Calculated properties

bare W(110), surface W atom (bonded to 10 W, and to F of the adsorbate; 0.1 Å above the adsorbate-free surface's top heavy atom; one of 4 alike) beside reacted SiF4 (split into F3Si (on W) and F (on W)), coverage 0.88 per nm²
functional: r²SCAN+rVV10
remark: other products may be lower
shortest W–W bond: 2.72 Å
W-W bond length (max): 3.18 Å
W(surface)-F(adsorbate) bond distance: 2.38 Å